First-principles data

Nb2VB6 in P6/mmm by r2SCAN meta-GGA -> ΔH_f -0.75 eV atom⁻¹
PtAuGa4 in P4/mmm by r2SCAN meta-GGA -> real relative permittivity (n² − k²) at 633 nm -12, imaginary part of the dielectric function at 633 nm 9.8